We ran r²SCAN on Nb on Hf's site next to interstitial N in monoclinic HfO2 (P21/c) (charge 0, on the O site with 3 Hf at 2.04 to 2.14 Å, atom: N with 1 O at 1.47 Å, 1 Nb at 2.02 Å and 2 Hf at 2.17 to 2.24 Å, part of the defect) and found that its QTAIM atomic charge of N in the ground state is -0.84 e.
When an N atom (in a molecule with no bond to the surface; bonded to H and 2 C) of intact adsorbed imidazole on (101) surface of α-cristobalite SiO2 bearing 2.4 trimethylsiloxy and 2.4 OH groups per square nanometer (coverage = 0.61/nm2) is calculated with r2SCAN on r2SCAN+rVV10 geometries (remark: one of several forms of this termination), the Q_Bader of N (ground state) is -1.35 e, the final-state Bader charge of N, including the core-hole charge is -1.27 e and the gain in QTAIM electron population of the adsorbate due to the core hole (exaggerates the charge transfer) is 0.10.
We ran r2SCAN on r2SCAN+rVV10 geometries on an N atom (in C10H31N5Ta; bonded to 2 C and Ta; one of 4 alike) of reacted Ta(NMe2)5 (turned into C10H31N5Ta (with H from the slab, on O)) on hydroxylated anatase TiO2(001), with 4.7 terminal OH per nm² (coverage 0.78 per nm²) (remark: the real surface's full reconstruction is left out; other products may be lower) and found that its Q_Bader of N (ground state) is -1.25 e, its final-state Bader charge of N, including the core-hole charge is -1.19 e, its gain in QTAIM electron population of the adsorbate due to the core hole (exaggerates the charge transfer) is 0.13 and its range of initial-state N 1s core-level shifts among like atoms (max − min) is 0.32 eV.
We ran r2SCAN on r2SCAN+rVV10 geometries on an N atom (in C4H13HfN2O; bonded to 2 C and Hf; one of 2 alike) of the adsorbed product of the step O-Hf(NMe2)3* + H2O → O-Hf(NMe2)2(OH)* + HNMe2 (earlier: Hf(NMe2)4 binds at O-H and loses NMe2 as HNMe2) on (001)-oriented monoclinic ZrO2 after surface hydroxylation (7.5 × 10¹⁴ OH/cm² in bridging sites) (coverage = 0.93/nm2) (remark: the product may have lower forms) and found that its Q_Bader of N (ground state) is -1.29 e, its final-state Bader charge of N, including the core-hole charge is -1.20 e, its gain in QTAIM electron population of the adsorbate due to the core hole (exaggerates the charge transfer) is 0.17 and its range of initial-state N 1s core-level shifts among like atoms (max − min) is 0.12 eV.
When an N atom (bonded to C and Mo, and to 2 Ru of the surface) of intact adsorbed Mo(NtBu)2(NMe2)2 on Ru(0001) with a quarter monolayer of atomic oxygen adsorbed at hcp hollows in a (2×2) arrangement (coverage = 0.57/nm2) is calculated with r2SCAN on r2SCAN+rVV10 geometries, the Q_Bader of N (ground state) is -1.07 e, the final-state Bader charge of N, including the core-hole charge is -1.10 e and the gain in QTAIM electron population of the adsorbate due to the core hole (exaggerates the charge transfer) is 0.90.
When an N atom (bonded to 2 C and Si, and to La of the surface; one of 2 alike) of intact adsorbed SiMe2(NMe2)2 on clean h-La2O3(0001) surface (coverage = 0.83/nm2) is calculated with r2SCAN on r2SCAN+rVV10 geometries (remark: a little less sure, as it converged slowly), the final-state Bader charge of N, including the core-hole charge is -1.26 e and the gain in QTAIM electron population of the adsorbate due to the core hole (exaggerates the charge transfer) is 0.18.
When an N atom (in C6H14N; bonded to 2 C, and to 2 W of the surface) of the adsorbed product of the step SiH3(NiPr2) → SiH3* + NiPr2* on W(110), with half a layer of O in threefold hollows (2×1) (coverage 0.88 per nm²) is calculated with r2SCAN on r2SCAN+rVV10 geometries (remark: the product may have lower forms), the Q_Bader of N (ground state) is -1.16 e, the final-state Bader charge of N, including the core-hole charge is -1.15 e and the gain in QTAIM electron population of the adsorbate due to the core hole (exaggerates the charge transfer) is 0.63.
We ran r2SCAN on r2SCAN+rVV10 geometries on an N atom (bonded to H, C and N) of intact adsorbed 1,2,4-triazole on pristine Co(0001) (coverage = 1.19/nm2) and found that its Q_Bader of N (ground state) is -0.89 e, its final-state Bader charge of N, including the core-hole charge is -0.98 e and its gain in QTAIM electron population of the adsorbate due to the core hole (exaggerates the charge transfer) is 0.72.
When the (Al_Ga + Ca_Ga) complex in gallium nitride (GaN) (charge -1, atom: N with 1 Al at 1.83 Å, 2 Ga at 1.89 to 1.90 Å and 1 Ca at 2.23 Å, 1.8 Å from the defect) is calculated with r²SCAN, the QTAIM atomic charge of N in the ground state is -1.88 e and the N Bader charge variation ΔQ with respect to the perfect lattice is -0.27 e.
We ran r²SCAN on the (Sc_Al + Si_Al) complex in aluminum nitride (AlN) (defect charge of -1) and found that its N Bader charge (one atom, 1.5 Å from the defect center) is -2.28 e, its Al Bader charge (one atom, 2.4 Å from the defect center) is 2.38 e, its mean Bader charge on the 2 N atoms in the lower-valued of 2 groups at 2.5 Å from the defect centre is -2.39 e, its mean Bader charge on the 2 N atoms in the higher-valued of 2 groups at 2.5 Å from the defect centre is -2.28 e, its Al Bader charge (one atom, 2.7 Å from the defect center) is 2.39 e and its Al Bader charge (one atom, 2.8 Å from the defect center) is 2.40 e.
We ran r2SCAN on r2SCAN+rVV10 geometries on a surface N atom (bonded to 4 Ta, and to Al of the adsorbate; 0.2 Å above the adsorbate-free surface's top heavy atom) beside intact adsorbed AlMe2Cl on bare cubic TaN(100), distorted (coverage 0.65 per nm²) (remark: the thin slab distorts; the surface is metastable, as it has a lower form) and found that its Q_Bader of N (ground state) is -1.85 e and its final-state Bader charge of N, including the core-hole charge is -1.53 e.
When an N atom (in C12H29N3Ta; bonded to C and Ta, and to Si of the surface) of reacted Ta(NtBu)(NEt2)3 (split into C12H29N3Ta (on Si) and C4H10N (on Si)) on bare Si(100), with buckled dimers (p(2×2)) (coverage 0.42 per nm²) is calculated with r2SCAN on r2SCAN+rVV10 geometries (remark: other products may be lower), the Q_Bader of N (ground state) is -1.60 e, the final-state Bader charge of N, including the core-hole charge is -1.36 e and the gain in QTAIM electron population of the adsorbate due to the core hole (exaggerates the charge transfer) is 0.40.